First-principles data

PBEsol ΔSCF on r2SCAN+rVV10 geometries predicts that a surface Ni atom (bonded to 5 Si; 0.1 Å below the surface's top heavy atom; one of 4 alike) of bare NiSi(010), in the setting Pnma, whose b is the shortest axis (remark: its lab check passed, but had no case like this; the thin slab distorts; the surface is metastable, as it has a lower form; its calibration, in a metal, may not carry over) has a binding energy of the Ni 2p3/2 photoemission line (zero at the Fermi level, calibrated using one measured line) of 852.80 eV.

PBEsol ΔSCF on r2SCAN+rVV10 geometries predicts that a surface Ni atom (bonded to 6 Al and 3 Ni, and to C and Ni of the adsorbate; level with the adsorbate-free surface's top heavy atom; one of 2 alike) beside intact adsorbed Ni(CO)4 on bare NiAl(110) (coverage 1.08 per nm²) (remark: its lab check passed, but had no case like this; partly dissociated, with a bond stretched by over 18%; at best metastable, as a reacted form is lower) has a binding energy of the Ni 2p3/2 photoemission line (zero at the Fermi level, calibrated using one measured line) of 853.64 eV and a Ni 2p3/2 chemical shift referenced to the substrate's own Ni 2p3/2 line of 0.77 eV.